Simulation summary

| crystal | space group | system | functional | remark | result |
|---|---|---|---|---|---|
| beta-Ga₂O₃ | - | Ga monovacancy next to a S atom occupying an O lattice site, in its lowest form at each charge | r²SCAN | not checked against measurements | Ω_rel for q = -3 with EF at the valence-band maximum 8.5 Å3; relaxation volume in charge state -3 with the Fermi level at the conduction band minimum -13.2 Å3; biaxial strain coefficient of the formation energy ((001) plane, tensile strain positive) in charge state -3, Fermi energy at the valence-band maximum 38 meV/%; strain derivative of the defect formation energy under uniaxial tension along [100], charge state -3, Fermi level at the VBM -64 meV/% |
| NbAl₃ | I4/mmm | Nb monovacancy next to interstitial H, D022 structure | r²SCAN | - | relaxation volume V_rel calculated with a supercell of 256 lattice sites -1.5 Å3; nearest defect atom–Al distance 2.02 Å; H–vacancy-centre distance 1.69 Å; Bader charge of the H defect atom -0.96 e |
| alpha-Al₂O₃ | - | interstitial Ag, in its lowest form at each charge | HSE06 | the same atoms are lower as another defect; not checked against measurements | Ω_rel for q = +3 with EF at the valence-band maximum 20.8 Å3; relaxation volume in charge state +3 with the Fermi level at the conduction band minimum 45.5 Å3 |
| rhombohedral LaAlO3 | R-3c | interstitial S, in the lowest form on its migration path | HSE06 | rough, as the host's stress is far from linear; a rival form or path lies close; not checked against measurements | Ω_rel for q = +2 with EF at the valence-band maximum 21.9 Å3; relaxation volume in charge state +2 with the Fermi level at the conduction band minimum 19.0 Å3 |